Calculated properties

When the reaction AlClI2* → AlI2* + Cl* on Al-terminated θ-CuAl2(001) is calculated with rev-vdW-DF2, the d(Al–Cl) at the transition state for the bond being cleaved is 3.10 angstrom, the TS imaginary mode frequency with a frozen slab (absolute value) is 69 cm-1, the net adsorbate charge at the transition state from Bader analysis is -1.39 e and the zero-point energy correction to the forward activation energy is -0.01 eV.